Calculated properties

With rev-vdW-DF2//r²SCAN+rVV10, we obtain for the reaction La* + CO(g) → La(CO)* at a top La atom (originally bonded to 9 F) on LaF₃(0001) facet (1.33 nm² supercell) (remark: not checked against measurements) a reaction energy of ligand uptake of -0.31 eV.

With DFT (PBEsol), we obtain for interstitial Cr in HfZrO4 (Pc) (an ordered alloy, in the lowest form on its migration path) (remark: a rival form or path lies close; not checked against measurements) a relaxation volume in charge state 0 of 10.7 Å³.

With DFT-LDA, we obtain for Mo-substituted Hf₀.₅Zr₀.₅O₂ in the antipolar orthorhombic Pbca structure with 12.5% dopant and 6.25% compensating vacancies, both on the cation sublattice (fully relaxed Zr₁₄Hf₁₂Mo₄O₆₄ supercell, one special quasi-random structure) (remark: not checked against measurements) a shortest pseudocubic lattice parameter of 4.938 angstrom, an intermediate pseudocubic lattice parameter of 4.995 angstrom and a longest pseudocubic lattice constant of 5.184 angstrom.

Calculations on the MoSi₂(101̄1) surface reaction SiBr₄* → SiBr₃* + Br* (hexagonal crystal structure, Si-terminated slab) with rev-vdW-DF2 (remark: not checked against measurements; the surface itself rearranges) yield a reaction energy at infinite separation of the adsorbed species of -1.10 eV.

Calculations on the dissociation of adsorbed MoCl₅ into adsorbed MoCl₄ and Cl on O-precovered Mo(110) (10.7 O atoms per nm²) (supercell area of 1.12 nm²) with harmonic transition-state theory on RPBE//rev-vdW-DF2 (remark: the layer has a lower arrangement that the search missed; the layer rearranges into a higher form than its reference, and a lower one may exist; further bonds break past the saddle) yield a log10 of the reactive sticking probability at 300 °C, assuming no blocking by the layer of -9.2.

Calculations on CH₃NCH₂CHN(CH₂)CH₃* dissociation to CH₃N(CH₂)CHCHNCH₃* + H* on the CoSi(100) surface exposing both Co and Si with RPBE//rev-vdW-DF2 (remark: not checked against measurements) yield a reaction energy at infinite separation of the adsorbed species of -0.07 eV.

Calculations on gaseous PtBr3 (name: platinum tribromide) with ωB97M-V//ωB97X-D3(BJ) yield a proportion of Br 4p character in the vertically ionised molecular orbital of 69 %, a proportion of Pt 5d character in the vertically ionised molecular orbital of 31 % and a r_rms (ionized orbital, vertical ionization) of 2.3 angstrom.

With RPBE//r²SCAN+rVV10, we obtain for the reaction Mg* + MoF6(g) → [1 Mo in Mg's place, with 4 F adsorbed]* + MgF2(g) at a top Mg atom (originally bonded to 5 O) on bare MgO(100) (1.41 nm² cell) (remark: not checked against measurements) a reaction energy for the conversion step of -2.24 eV.